Calculated properties

r2SCAN+rVV10 predicts that the zinc oxide(110) surface in I4cm, tetragonal (13.5 Å thick layer) has a computed band gap of 1.6 eV. When bulk ZnO (phase not stated) is measured, the band gap is 3.4 eV (bulk, experimental value).

HSE06 predicts that the Ag2GeS2Te(010) surface in Imm2, orthorhombic (5.9 Å thick layer) has a computed band gap of 1.2 eV.

LDA gives Pb4SnSTe4 in Cm, monoclinic a computed band gap of 0.4 eV.

PBEsol+DMFT predicts that Rh8Pd in I4/mmm has a computed band gap of 0.0 eV.

r2SCANh predicts that RaBr4 in P-1, triclinic has a computed band gap of 2.9 eV.

HSE06 gives the (11-20) surface of Cu3Sn in P63/mmc (13.7 Å film) a computed band gap of 0.0 eV. In experiments on bulk Cu3Sn (phase not stated), the band gap is 0 eV (a metal, no gap).

HSE06 predicts that the Ca3Al2Ge4(110) surface in C2/m, monoclinic (7.7 Å thick layer) has a computed band gap of 0.0 eV.

PBEsol+D3(BJ) predicts that Ag5AuCu10 in Immm, orthorhombic has a computed band gap of 0.0 eV.

HISS gives Ba2CaF6 in Immm, orthorhombic a computed band gap of 9.7 eV.

r2SCAN predicts that the (100) surface of Cd3Hg2SeTe4 in Imm2 (9.1 Å film) has a computed band gap of 1.3 eV.

optPBE-vdW predicts that TiCo2P2 in I4/mmm, tetragonal has a computed band gap of 0.0 eV.

TPSSh gives MgAgInTe3 in P1, triclinic a computed band gap of 1.1 eV.

HSEsol predicts that Ti4MoBi in C2/m, monoclinic has a computed band gap of 0.0 eV.

HSE06 gives the Cd3ZnS3Te(11-20) surface in P3m1, trigonal (6.2 Å thick layer) a computed band gap of 2.7 eV.

HSE06 predicts that the InSb3Se6(010) surface in P21/m, monoclinic (8.2 Å thick layer) has a computed band gap of 1.7 eV.

r2SCAN-L predicts that TiVO4 in I41md, tetragonal has a computed band gap of 0.0 eV.